First-principles data

formula & case & theory & largest C-W-O angle [degrees] \\
\hline
gaseous W(CO)4(thf)⁺ & doublet, cation of: tetracarbonyl(tetrahydrofuran)tungsten & ωB97X-D3(BJ) & 137 \\